Within GGA-PBEsol, ordered ZrIrSi₀.₂₅Ge₀.₇₅ (space group Pm) is found to have a N(E) within ~0.4 eV of EF of 0.543 states/eV per atom, a Voigt–Reuss–Hill shear modulus of 103.1 GPa, a Hill-averaged Young's modulus of 265.1 GPa, a frequency of the highest optical mode at Γ in the computed cell of 388.6 cm^-1, a mixing enthalpy with respect to Pnma ZrIrGe and Pnma ZrIrSi of -2.127 meV per atom and a Poisson's ratio νH in the Hill approximation of 0.286.